DFT results

At the r2SCAN+rVV10 level, polar orthorhombic (Pca21) ZrO2 with Y on 6.25% of the cation sites and H on 3.12% of the anion sites (stress-free, one quasi-random Zr30Y2O62H2 cell) shows an average Bader charge of Y of 2.23 e, an average Bader charge of Zr of 2.68 e, an average Bader charge of O of -1.35 e and an average Bader charge of H of -0.65 e.